First-principles data

Task: estimate the r2SCAN+rVV10 result for a surface Ti atom (bonded to H and 8 Si, and to Si of the adsorbate; 0.1 Å above the adsorbate-free surface's top heavy atom; one of 3 alike) beside intact adsorbed Si2H6 on clean C54 TiSi₂(001) surface (surface concentration Γ = 0.64 nm⁻²) (remark: the thin slab distorts; the surface is metastable, as it has a lower form; partly dissociated, with a bond stretched by over 18%; at best metastable, as a reacted form is lower).
Answer: d_Ti-H 1.87 Å, shortest Ti–Si bond length 2.63 Å, Ti-Si bond length (max) 2.80 Å and Ti–Si bond length to the adsorbate 2.90 Å